Simulation summary

formula, space group, theory, rigidity modulus [GPa], Young's modulus of elasticity [GPa]
BaO3Zn2, "Immm, No. 71", r²SCAN+rVV10, 58, 152
As4CdGa4Se, "R3m, No. 160", r2SCAN meta-GGA, 38, 96
Cu9Si4Sr, "I4/mcm, No. 140", r2SCAN meta-GGA, 78, 195
HfTiC2, R-3m, r²SCAN+rVV10, 192, 460
CuC3H6S3I, "P-1, No. 2", r²SCAN+rVV10, 6, 17
BaSr2(AsO4)2, R-3m, r2SCAN meta-GGA, 42, 108
MgN2Zr, "R-3m, No. 166", r²SCAN+rVV10, 137, 333
Bi3GaS6, "Cmc21, No. 36", r²SCAN+rVV10, 20, 54